DFT results

When Ti4Co5Ni (space group P4/mmm) (+1% biaxial strain in the (110) plane) is calculated with DFT-PBE, the density of states within about 0.2 eV of the Fermi level is 1.045 states/eV per atom, the spin polarisation near the Fermi level is 31.01 % and the largest spin moment on one atom is 0.983 μB.